Computed values

compound & symmetry & case & method & mean lattice thermal conductivity in grains of 20 nm at 300 K by the Boltzmann equation in HSE06, with one element's mass changed [W/(m K)] \\
\hline
Mg4ZnSe5 & P21 & temperature: 300, grain: 20, mass of: Zn, mass: 24.3 & Boltzmann equation in the hybrid HSE06, with Zn's mass set to 24.3 & 3.83 \\
Cd4OS3 & P-43m & temperature: 300, grain: 20, mass of: S, mass: 79.0 & Boltzmann equation in the hybrid HSE06, with S's mass set to 79 & 1.66 \\
La2BeO4 & Pnma & temperature: 300, grain: 20, mass of: La, mass: 88.9 & Boltzmann equation in the hybrid HSE06, with La's mass set to 88.9 & 2.08 \\
GaAlSb2 & P-4m2 & temperature: 300, grain: 20, mass of: Sb, mass: 74.9 & Boltzmann equation in the hybrid HSE06, with Sb's mass set to 74.9 & 4.54 \\
AgZnGaS3 & Cm & temperature: 300, grain: 20, mass of: S, mass: 127.6 & Boltzmann equation in the hybrid HSE06, with S's mass set to 127.6 & 1.07 \\